Simulation summary

Formula  Space group  System  experimental value  Method  Remark  Result
Hf3Pt5  Pbam  on the lattice of Hf3Rh5  -  DFT (r2SCAN)  -  calculated band gap Eg 0.0 eV
Cs2NaTiCl6  Fm-3m  at 6 GPa  -  DFT (PBEsol)  -  spin polarization ratio near the Fermi energy 100 %; maximum local spin moment 0.795 μ_B
Cu4Ru2NiAl9  P4mm  -  -  DFT (PBEsol)  -  E_f -0.3 eV/atom
Sc2NiGaO6  R3  -  -  hybrid DFT (HSE06)  -  net magnetic moment μ 0.1 μ_B/atom
PbHg3Te4  I-42m  -  -  DFT (PBEsol)  doubtful: the gap is so narrow that the bands may be inverted  hole effective mass (harmonic mean over directions) 0.680 m₀
RuAu3Al4  P4/mmm  -  -  DFT (r2SCAN)  -  E_f -0.4 eV/atom
GaCoF6  R-3  -  -  PBEsol+DMFT  -  calculated band gap Eg 5.3 eV
Y3Sb2Bi  P-3m1  -  -  hybrid DFT (HSE06)  -  calculated band gap Eg 0.0 eV
ScFe6Ge4  R-3m  spins parallel  -  LDA+SOC  -  density of electronic states g(E) within roughly 0.4 eV on either side of the Fermi level 1.071 states/eV per atom; maximum local spin moment 1.513 μ_B; magnitude of the largest atomic orbital magnetic moment 0.053 μ_B
Ca2ZnNSb  P21/m  -1% biaxial strain in the (100) plane  -  DFT (PBEsol)  -  energy relative to the unstrained structure 1.583 meV/atom; average in-plane normal stress (+ tensile, − compressive) -1.139 GPa
ZrTeFI  R3m  on the lattice of ZrTeHI  -  HSE06+D3(BJ)  -  calculated band gap Eg 0.5 eV
In2B2Sb3As  P3m1  -  -  r²SCAN+rVV10  -  volume 24 Å³/atom
PbSi4  Imm2  on the lattice of SnSi4  -  DFT (PBEsol)  -  K0 81 GPa
ScGeBiTe4  -  sheet, +1.5% biaxial strain in its plane  -  DFT (r2SCAN)  doubtful  electron affinity χ 5.1 eV
K2In3  I4/mmm  -  -  evGW0@r²SCAN  -  calculated band gap Eg 0.7 eV
IrPtNi4Al6  I4mm  -  -  HSEsol  -  volume 12 Å³/atom
MnFePdNi9  P4mm  -  -  DFT (PBEsol)  -  E_f 0.0 eV/atom
Pb2ZnO2Cl2  C2/m  -  -  hybrid DFT (HSE06)  -  calculated band gap Eg 3.5 eV
Co4PdFe  Pmm2  -  -  DFT (PBEsol)  without LO-TO splitting  highest Γ-point phonon frequency 266 cm-1
A15 Nb3Sn  Pm-3n  -  a = 5.28 Å (Cr3Si type (cP8), Nb-rich side), density = 8.91 g/cm³ (x-ray lattice parameters)  DFT (r2SCAN)  -  lattice constant a 5.303 Å; crystal density 8.853 g/cm3; average nearest-neighbour interatomic distance 2.730 Å; shortest bond length from Nb to its first coordination sphere 2.651 Å; first-shell Nb bond distance (max.) 3.247 Å
Hf2ZrSnO8  I-42m  -  -  DFT (PBEsol)  without LO-TO splitting  highest Γ-point phonon frequency 699 cm-1
MgC2  P42/mnm  -  -  DFT (r2SCAN)  -  hole effective mass (harmonic mean over directions) 1.412 m₀
Ca2AgAuAs2  P-6m2  -  -  MACE-MPA-0 (machine-learned potential)  -  K0 56 GPa
Nb5B6  Cmmm  -0.5% biaxial strain in the (001) plane  -  MACE-MPA-0 (machine-learned potential)  -  energy relative to the unstrained structure 1.046 meV/atom; average in-plane normal stress (+ tensile, − compressive) -3.062 GPa
C18H10S4  P-1  at 6 GPa  -  SCC-DFTB+LJ (tight binding)  -  conduction-band effective mass 0.96 m₀
RuNi2Al3  P-3m1  -  -  DFT (r2SCAN)  -  E_f -0.7 eV/atom
ordered Be2ZnSe2.5Te0.5  P3m1  -0.5% biaxial strain in the (0001) plane  -  DFT (r2SCAN)  -  energy relative to the unstrained structure 0.547 meV/atom; average in-plane normal stress (+ tensile, − compressive) -0.798 GPa
RuPt3Al4  P4/mmm  -  -  RPA@r²SCAN  -  E_f -0.9 eV/atom
Cu2SnBi  P-3m1  P-3m1 order with 25% unlike pairs  -  DFT (PBEsol)  doubtful  total energy with respect to the P-3m1 configuration with 50% unlike-atom pairs -1.448 meV/atom
In2Al6N5As3  P3m1  -  -  DFT-LDA  doubtful: it includes the strain energy of another functional's geometry  E_f -0.8 eV/atom
Ba2ReNiO6  Fm-3m  -  -  DFT (PBEsol)  -  K0 132 GPa
C7H11NO4  P21  at 1 GPa  -  rVV10  doubtful  conduction-band effective mass 3.88 m₀